1. intermetallic Cu$_{5}$Ag$_{3}$ (I4/mmm): DFT-r2SCAN (remark: doubtful: the cell and its end members may not have kept one structure) mixing enthalpy (reference states: Ag and Cu, both in space group Fm$\bar{3}$m) 129.0 meV atom⁻¹